Calculated properties

Task: estimate the vdW-DF-C09 result for CaCuO2 (P4/mmm).
Answer: DOS near EF (about ±0.4 eV) 0.193 states/eV per atom

Q: What does hybrid DFT (HSE06) give for V2NAs (P63/mmc)?
A: The DOS near EF (about ±0.4 eV) is 0.594 states/eV per atom.

Task: estimate the DFT (r2SCAN) result for a neutral Nb-on-Al antisite (site 1 of 3) in Nb2MoAl3N6 (P3m1) (48-atom cell).
Answer: DOS near EF (about ±0.4 eV) 0.381 states/eV per atom

Q: What does hybrid DFT (HSE06) give for TaMo2N3 (P-31m)?
A: The DOS near EF (about ±0.4 eV) is 0.337 states/eV per atom.

Task: estimate the DFT (r2SCAN) result for CrMnRh₆ (P4/mmm, tetragonal).
Answer: DOS near EF (about ±0.4 eV) 1.017 states/eV per atom, spin polarization around the Fermi energy 27.57 % and largest atomic spin magnetic moment 3.595 Bohr magnetons

Q: What does HISS+SOC give for the neutral Ge vacancy (site 2 of 2) in Ge₅La₈Sb (I4̄, tetragonal) (28 atoms per supercell)?
A: The DOS near EF (about ±0.4 eV) is 0.653 states/eV per atom.

Task: estimate the BEEF-vdW result for Pd₁₀TaV (C2/m, monoclinic).
Answer: DOS near EF (about ±0.4 eV) 0.817 states/eV per atom, spin polarization around the Fermi energy 25.82 %, largest atomic spin magnetic moment 1.412 Bohr magnetons and mixing energy relative to VPd₅ and TaPd₅ in the Cmmm structure -5.275 meV atom⁻¹

Task: estimate the DFT (r2SCAN) result for a neutral O interstitial defect in Fe₄Ni₃Pt (Pmma, orthorhombic) (32 atoms per supercell).
Answer: DOS near EF (about ±0.4 eV) 0.643 states/eV per atom, spin polarization around the Fermi energy -57.43 %, net spin magnetic moment per cell 56.79 Bohr magnetons and largest atomic spin magnetic moment 3.077 Bohr magnetons